Ca4IrCu in C2/c | r²SCAN | volume 28 Å³/atom
Ca6HfS8 in Fm-3m, No. 225 | HSE06 | volume 24 Å³/atom
Fe3CoPtNi5 in Pm, No. 6 | PBEsol | volume 11 Å³/atom
ordered Y3Ta0.5Nb0.5O7 in C2, No. 5 | OFR2 | volume 13 Å³/atom